Simulation summary

compound  space group  method  magnetization M [μB/atom]
Ce8CoS17  C2/m  DFT (r2SCAN)  0.00
NiV₃Zr₂  No. 194  DFT (r2SCAN)  0.00
Ba₃O₇Rh₂  No. 139  DFT (r2SCAN)  0.00
Al₂MgMnRh₄  No. 123  DFT (r2SCAN)  0.00
Co₃Fe₂Pt₄  No. 12  DFT (r2SCAN)  1.53
Ba₃O₆V  No. 36  DFT (r2SCAN)  0.10
Cr₄InMnSe₈  No. 216  DFT (r2SCAN)  1.28
CoRhP  Pnma  DFT (r2SCAN)  0.24
Ti4Ta2In  C2/m  DFT (r2SCAN)  0.69
B₁₂H₁₂Mn  No. 12  r2SCAN+rVV10  0.00
CoMn₂N₂  No. 139  DFT (r2SCAN)  0.00
AlCoCuHf  No. 164  DFT (r2SCAN)  0.00
K₃La₂NpS₆  No. 12  r2SCAN+rVV10  0.00
C₂GdI₂Y  No. 8  r2SCAN+rVV10  0.00
La₂MnS₆Zr  No. 14  DFT (r2SCAN)  0.00
Ba2MnPaS5  Cmc21  r2SCAN+rVV10  0.00
CoSSe  No. 31  DFT (r2SCAN)  0.33
MoFe4Cu  F-43m  DFT (r2SCAN)  1.20
B₂PuTc  No. 62  DFT (r2SCAN)  0.00
Ca₂NaO₆Pu  No. 14  r2SCAN+U  0.10
O₅RbRuSr₂  No. 71  DFT (r2SCAN)  0.00
AcCoHP  No. 129  DFT (r2SCAN)  0.19
CoPtRh₁₄  No. 38  DFT (r2SCAN)  0.00
Cd2MnSe3  Cc  r2SCAN+rVV10  0.00